| compound | case | theory | remark | result |
|---|---|---|---|---|
| clean Ru(0001) single-crystal surface | ordered monolayer of the thiol C11H25NS (R-SH → RS* + ½ H2, R = 11-aminoundecyl), 5.29 molecules per nm², 1 per cell | optB88-vdW on rev-vdW-DF2 geometries | not checked against measurements | ΔE_rxn per molecule (vs uncoated surface + gas, negative if favourable) -3.33 eV |
| alpha-phase Al2O3 with a clean exposed (0001) plane | ordered monolayer of the thiol C10H5F17S (R-SH → RS* + H*, R = 1H,1H,2H,2H-perfluorodecyl, H* on a surface anion), 2.56 molecules per nm², 1 per cell | r2SCAN+rVV10 on rev-vdW-DF2 geometries | not checked against measurements | ΔE_rxn per molecule (vs uncoated surface + gas, negative if favourable) -2.78 eV |
| pristine (-111) facet of monoclinic-phase HfO2 | ordered monolayer of the thiol C11H24S (R-SH → RS* + H*, R = undecyl, H* on a surface anion), 2.29 molecules per nm², 1 per cell | rev-vdW-DF2 | not checked against measurements | ΔE_rxn per molecule (vs uncoated surface + gas, negative if favourable) -2.39 eV; ΔE_rxn per unit area (vs uncoated surface + gas, negative if exothermic) -5.5 eV/nm² |
| β-Si3N4(0001) surface with 6.0 OH/nm² and 6.0 NH/nm² | ordered monolayer of the silanetriol C6H8O3Si (O-H* + R-Si(OH)3 → O-Si(OH)2R* + H2O, R = phenyl), 4 molecules per nm², 2 per cell | BEEF-vdW on rev-vdW-DF2 geometries | not checked against measurements; the silanes aren't cross-linked | ΔE_rxn per molecule (vs uncoated surface + gas, negative if favourable) -0.43 eV |